PET-OMat-S (machine-learned potential) run on WPtNi (Imm2) finished: frequency of the lowest Γ-point optical mode (negative values denote imaginary frequencies) = 115.9 cm⁻¹
r²SCAN run on TiNbRu4Al2 (R-3m), (11-20) facet, thickness t = 4.3 Å finished: density of states within about 0.2 eV of the Fermi energy = 0.795 states/eV per atom
PBE+D3(BJ) run on ordered BiSbSe1.5Te1.5 (C2/m), isolated sheet, 2-layer finished: ionisation energy = 4.99 eV
PBEsol run on ScNbO4 (Pmn21), (100) facet, thickness t = 6.8 Å finished: conduction band minimum below the vacuum level = 3.69 eV